| Compound | Symmetry | System | Functional | Remark | Bulk elastic modulus [GPa] | measured |
|---|---|---|---|---|---|---|
| Al<sub>3</sub>BP<sub>2</sub>As<sub>2</sub> | No. 25 | - | SevenNet-0 (machine-learned potential) | - | 84 | - |
| Hg<sub>6</sub>S<sub>3</sub>Se<sub>2</sub>Te | No. 156 | - | MACE-MPA-0 (machine-learned potential) | - | 41 | - |
| SnCo<sub>2</sub>Li | No. 225 | - | BLYP | - | 110 | - |
| Hg<sub>6</sub>Se<sub>5</sub>Te | No. 156 | - | DFT (PBE) | - | 40 | - |
| NiRuHfSi<sub>2</sub> | No. 119 | - | PET-OMat-S (machine-learned potential) | - | 186 | - |
| AuSe3 | P4/mmm | - | PBE+D3(BJ) | - | 65 | - |
| Ca3PF3 | Pm-3m | - | PET-MAD-S 1.6 (machine-learned potential) | - | 47 | - |
| HgCdSeTe | R3m | - | PET-MAD-S 1.6 (machine-learned potential) | - | 42 | - |
| BIn₂N₄Y | I4/mmm, no. 139 | - | PET-OMAD-S (machine-learned potential) | - | 140 | - |
| VHfO<sub>4</sub> | No. 166 | - | SevenNet-0 (machine-learned potential) | - | 256 | - |
| GaC<sub>2</sub>N | No. 17 | - | SevenNet-0 (machine-learned potential) | doubtful: it relaxed to a cell whose proportions differ from the given one's by over 8% | 266 | - |
| Ga<sub>3</sub>P<sub>2</sub>As | No. 44 | - | MACE-MPA-0 (machine-learned potential) | - | 78 | - |
| InScN<sub>2</sub> | No. 115 | - | revPBE | - | 122 | - |
| Ba | No. 229 | - | SCAN | - | 8 | bulk modulus = 10.3 GPa (bcc, 298 K, annealed) |
| Bi<sub>4</sub>AlIn<sub>3</sub> | No. 156 | - | DFT (PBEsol) | - | 37 | - |
| PdCoB | No. 46 | - | MACE-MPA-0 (machine-learned potential) | - | 208 | - |
| AgLi<sub>3</sub> | No. 225 | - | PW91 | - | 26 | - |
| AlLuN<sub>2</sub> | No. 123 | - | DFT (PBE) | - | 193 | - |
| Pt<sub>2</sub>PbS<sub>2</sub>Te | No. 115 | - | PET-OMAD-S (machine-learned potential) | - | 52 | - |
| AlInN<sub>2</sub> | No. 156 | - | DFT (PBEsol) | - | 162 | - |
| AlN | P63/mmc | started as NiAs type | rev-vdW-DF2 | - | 245 | AlN (hexagonal, P63mc): bulk modulus = 207.9 GPa |
| MoCu5 | R-3c | - | MACE-MPA-0 (machine-learned potential) | - | 165 | - |
| Ni<sub>7</sub>FeMn<sub>6</sub> | No. 123 | - | SevenNet-0 (machine-learned potential) | doubtful: it relaxed to a cell whose proportions differ from the given one's by over 8% | 137 | - |
| BaSrCdAs2 | P3m1 | - | DFT (PBE) | - | 32 | - |